{"formula": "YAcCl6", "sg": "P-3", "xc": "HSE06 hybrid DFT", "computed band gap [eV]": 5.72}
{"formula": "ScRhTe", "sg": "F-43m", "xc": "DFT (PBE)", "computed band gap [eV]": 0.38}
{"formula": "RbPoF5", "sg": "I4mm", "xc": "HSE06 hybrid DFT", "computed band gap [eV]": 6.53}
{"formula": "KHfO2F", "sg": "P4/mmm", "xc": "r2SCAN+rVV10", "computed band gap [eV]": 3.50}
{"formula": "cubic YHO", "sg": "F-43m", "xc": "r2SCAN meta-GGA", "computed band gap [eV]": 4.16, "expt.": "YHO (fcc): optical gap = 3.6 eV (film, direct allowed transitions, approximate value)"}
{"formula": "Mn2PtGa2", "sg": "Cmmm", "xc": "r2SCAN+rVV10", "computed band gap [eV]": 0.00}
{"formula": "CsRbFe2Te4", "sg": "Cm", "xc": "r2SCAN+rVV10", "computed band gap [eV]": 0.73}
{"formula": "UTc3C", "sg": "Pm-3m", "xc": "r2SCAN meta-GGA", "computed band gap [eV]": 0.00}
{"formula": "Ba2MgF6", "sg": "Fm-3m", "xc": "r2SCAN0", "computed band gap [eV]": 9.97}
{"formula": "DyPt4Pb", "sg": "F-43m", "xc": "r2SCAN meta-GGA", "remark": "4f levels left out", "computed band gap [eV]": 0.00}
{"formula": "chalcopyrite LiAlTe2", "xc": "r2SCANh", "computed band gap [eV]": 3.25}
{"formula": "rhombohedral FeF3", "sg": "R-3c", "xc": "HSE06 hybrid DFT", "computed band gap [eV]": 5.54}
{"formula": "RbAlF3", "sg": "Fm-3m", "xc": "HSE06 hybrid DFT", "computed band gap [eV]": 4.69}
{"formula": "LuNiC2", "sg": "P4/nmm", "xc": "r2SCAN meta-GGA", "computed band gap [eV]": 0.00}
{"formula": "KTl3Br4", "sg": "Pm-3m", "xc": "an optimally tuned hybrid with spin-orbit coupling", "computed band gap [eV]": 3.32}
{"formula": "CuSiO2F2", "sg": "P21/m", "xc": "HSE06 hybrid DFT", "computed band gap [eV]": 4.54}
{"formula": "Ca2WPN5", "sg": "Cc", "xc": "DD-r2SCANH with spin-orbit coupling", "computed band gap [eV]": 4.08}
{"formula": "Ga3Al2SbAs4", "sg": "C2", "xc": "r2SCAN meta-GGA", "computed band gap [eV]": 1.40}
{"formula": "Li7B4AsO12", "sg": "P2", "xc": "HSE06 hybrid DFT", "computed band gap [eV]": 4.35}
{"formula": "LiY2AsSe2", "sg": "P-3m1", "xc": "HSE06 hybrid DFT", "computed band gap [eV]": 1.09}
{"formula": "BaHf(BO3)2", "sg": "R-3m", "xc": "r2SCANh", "computed band gap [eV]": 5.84}
{"formula": "CoP2I6", "sg": "C2/c", "xc": "r2SCAN+U+rVV10", "computed band gap [eV]": 1.25}
{"formula": "PH2I2", "sg": "C2", "xc": "HSE06 hybrid DFT", "computed band gap [eV]": 2.49}
{"formula": "Ca2FeGaO6", "sg": "P21/c", "xc": "DFT (PBE)", "computed band gap [eV]": 0.89}
{"formula": "Mn2Hg15S3", "sg": "P-6m2", "xc": "DFT (PBEsol)", "computed band gap [eV]": 0.00}
{"formula": "SrTiF6", "sg": "R-3m", "xc": "r2SCAN+U", "computed band gap [eV]": 5.00}
{"formula": "Cs2RbYbCl5", "sg": "P4/mmm", "xc": "r2SCAN+rVV10", "computed band gap [eV]": 0.42}
{"formula": "CsAgI2", "sg": "I-42d", "xc": "HSE06 hybrid DFT", "computed band gap [eV]": 2.81}
{"formula": "ZnMn2PN4", "sg": "I-42m", "xc": "r2SCAN meta-GGA", "computed band gap [eV]": 0.00}
{"formula": "BaBe2Se3", "sg": "Cmcm", "xc": "HSE06 hybrid DFT", "computed band gap [eV]": 3.33}
{"formula": "Ca3PdIn3Ga2", "sg": "P-62m", "xc": "r2SCAN meta-GGA", "computed band gap [eV]": 0.00}
{"formula": "GaTeBr", "sg": "Pnnm", "xc": "r2SCAN+D4", "computed band gap [eV]": 2.46}